r²SCAN run on a-InGaZnO4 (low density, 4.75 g/cc), Zn atom (bonded to 4 O at 1.90 to 2.00 Å), quenched sample no. 3, free of defects (remark: such values missed their lab check; a learned potential made the glass) finished: ⁶⁷Zn quadrupolar coupling constant C_Q = 26.7 MHz, asymmetry η_Q of the quadrupole coupling tensor = 0.34